First-principles data

crystal	symmetry	system	method	result
SiGeO4	C2221	-	GGA-PBEsol	mean atomic volume 15 Å3/atom
CuAu-ordered Ga0.5Al0.5As	P-4m2, No. 115	substitutional Sn on the Ga site (Sn_Ga), 1 in every 8 substituted	GGA-PBEsol	lattice constant a 4.037 angstrom; lattice parameter c 5.715 angstrom; average distance from the dopant site to its 4 nearest neighbors 2.649 angstrom; per-atom volume change ΔV/V_0 2.103 %